Crystal	Symmetry	System	Method	Remark	Result
SrRhGe3	I4mm	at 300 K	DFT-r2SCAN	-	phonon frequency at which cumulative κ_lat reaches 50% of the total 65 1/cm; phonon frequency at which cumulative κ_lat reaches 90% of the total 134 1/cm
tetragonal Cu2SrBaS2F2	P4mm	electron transport	HSE06 with spin–orbit coupling	-	Seebeck coefficient S at T = 300 K and doping concentration 1e+18 cm⁻³ -500 uV/K; Seebeck coefficient S at T = 300 K and doping concentration 1e+19 cm⁻³ -304 uV/K; Seebeck coefficient S at T = 300 K and doping concentration 1e+20 cm⁻³ -121 uV/K; Seebeck coefficient S at T = 300 K and doping concentration 1e+21 cm⁻³ -21 uV/K
monoclinic InCuTeS	Cc	-	r2SCAN+rVV10 and r2SCAN	-	dimensionless Fröhlich coupling strength for electrons 0.134; binding energy of the electron polaron 3.6 meV; electron polaron mass 0.080 m₀; Fröhlich polaron coupling constant for holes 0.459; E_bind of the hole polaron 13 meV; mean longitudinal optical phonon energy 27 meV
tetragonal Sc2Ca2Si2O	I4/mmm	-	r2SCAN with spin–orbit coupling	The undoped crystal's own electrons and holes change the coefficient by 10 μV/K or more up to 10²⁰ per cm³ at 300 K, up to 10²⁰ at 600 K and up to 10²¹ at 900 K, and the second set's often at heavier doping and lower temperature too. Those values, of which some even have their sign reversed, hang on the overlap, and on giving electrons and holes the same relaxation time. r2SCAN can close a real gap	intrinsic charge-carrier density (n_i, 300 K) 1.7e+20 cm⁻³; intrinsic charge-carrier density (n_i, 600 K) 2.2e+20 cm⁻³; intrinsic charge-carrier density (n_i, 900 K) 2.9e+20 cm⁻³